At the CCSD(T)//ωB97X-D3(BJ) level, the gas-phase ligand exchange SiCl4 + SiH2Cl2 → SiHCl3 + SiHCl3 (remark: not checked against measurements) shows a reaction enthalpy at 298 K of -7.2 kJ/mol.

According to optB88-vdW//r2SCAN+rVV10, tetrakis(dimethylamido)hafnium adsorbed on a full inhibitor layer of butylphosphonic acid (bound by BuPO3H2 + OH* → PC4H10O3* + H2O; 5.4 per nm²), less one molecule per cell, on amorphous Al2O3 with 7.2 OH per nm² (1.11 nm² cell) (remark: not checked against measurements; one patch of a glass that a learned potential made; the reference layer relaxed to a lower form; the slab has a lower form) has a molecular adsorption energy (negative if bound) of -1.23 eV.

At the r2SCAN+rVV10 level, B1-phase AlN with Yb occupying 4.17% of cation sites (stress-free, Al46Yb2N48 SQS supercell, one configuration) shows an effective coordination number of Al of 5.9, a mean bond length of Al of 2.029 Å, an effective coordination number of Yb of 6.0, a mean bond length of Yb of 2.183 Å, an effective coordination number of N of 5.9 and a mean bond length of N of 2.034 Å.

At the ωB97X-D3(BJ) level, gaseous Ti(OEt)4⁺ (doublet, cation of: tetraethoxotitanium) shows a Hirshfeld charge on the Ti atom of 0.67 e, a least positive Hirshfeld charge on one ethoxo ligand of -0.02 e, a most positive Hirshfeld charge on one ethoxo ligand of 0.39 e, a Hirshfeld spin population on the Ti atom of 0.00, a lowest Hirshfeld spin population on one ethoxo ligand of 0.00 and a highest Hirshfeld spin population on one ethoxo ligand of 0.95.